With DFT (LDA), we obtain for Sn2Zn2Ag3CuS8 in #1 (remark: doubtful: it includes the strain energy of another functional's geometry) an excess enthalpy over a mechanical mixture of Pmc21 Cu2ZnSnS4 and Pmc21 Ag2ZnSnS4 of 3.375 meV atom⁻¹.